Formula  Space group  Case  Theory  Result  observed
Fe1 Ta5  P4/mmm  +2.4% (100) biaxial strain  PBEsol  lowest optical phonon frequency at Γ (imaginary shown as negative) 59.25 cm-1  -
Ga1 In3 N4  P-43m  -  HSE06  lowest optical phonon frequency at Γ (imaginary shown as negative) 125.9 cm-1  -
anti-Ruddlesden–Popper Ca4Bi2O  -  +3% shear deformation between [100] and [001]  r2SCAN  lowest optical phonon frequency at Γ (imaginary shown as negative) 54.41 cm-1; ε∞ (isotropic average) 8.710; direction-averaged n(0) 2.951  -
Nb1 Ta1  Cmme  -  PET-OMat-S (machine-learned potential)  lowest optical phonon frequency at Γ (imaginary shown as negative) 64.87 cm-1  -
Cu2 Hg1 S2 Se1 Si1 Te1  Cm  -0.5% strain applied along the [100] axis  SevenNet-l3i5 (machine-learned potential)  lowest optical phonon frequency at Γ (imaginary shown as negative) 23.90 cm-1  -
Al1 Co1 Sb1  F-43m  -  SevenNet-l3i5 (machine-learned potential)  lowest optical phonon frequency at Γ (imaginary shown as negative) 179.8 cm-1  -
O5 Te1 Ti3  P31m  -  HSE06+D3  lowest optical phonon frequency at Γ (imaginary shown as negative) 94.29 cm-1  -
C2 F4  P21/c  at a pressure of 3 GPa  r2SCAN+D3(BJ)  lowest optical phonon frequency at Γ (imaginary shown as negative) 80.47 cm-1  -
Ga7P2As2Sb3  R3m  -  PET-OMat-S (machine-learned potential)  lowest optical phonon frequency at Γ (imaginary shown as negative) 29.23 cm-1  -
Rh4Bi4Se3S  R3  +1.6% uniaxial strain along [11-20]  r2SCAN  lowest optical phonon frequency at Γ (imaginary shown as negative) 78.69 cm-1  -
Ti2GeC  R3m  -  HISS  lowest optical phonon frequency at Γ (imaginary shown as negative) 126.0 cm-1  -
rhombohedral Bi2Te3  -  at a pressure of 4.5 GPa  r2SCAN+D3(BJ)  lowest optical phonon frequency at Γ (imaginary shown as negative) 47.10 cm-1; isotropic average of the lattice thermal conductivity tensor at 300 K 3.398 W m-1 K-1; phonon thermal conductivity perpendicular to the c-axis at 300 K 3.575 W m-1 K-1; lattice contribution to the c-axis thermal conductivity at 300 K 3.044 W m-1 K-1; κl,avg (300 K, no isotope scattering) 3.435 W m-1 K-1  Bi2Te3 (R-3m): thermal conductivity = 2 W/(m K) (single crystal, 2.3e+19 carriers per cm³, in the basal plane, 300 K, n-type); Bi2Te3 (R-3m) at ambient pressure: thermal conductivity = 1.5 W/(m K) (298 K, approximate), thermal conductivity = 0.7 W/(m K) (along c, 298 K)
Ga2 Se2 Te1  R-3m  at the lattice parameters of Sb2Se2Te  LDA  lowest optical phonon frequency at Γ (imaginary shown as negative) -86.41 cm-1  -
Ge1 Ti7  Pm-3  at the lattice parameters of V7Ge  r2SCAN  lowest optical phonon frequency at Γ (imaginary shown as negative) 69.40 cm-1  -
CrB-type YGe  Cmcm  +0.8% biaxial strain in the (001) plane  HSEsol  lowest optical phonon frequency at Γ (imaginary shown as negative) 111.7 cm-1  -
B1 InN  -  -2.4% (110) biaxial strain  PBEsol  lowest optical phonon frequency at Γ (imaginary shown as negative) 273.4 cm-1  -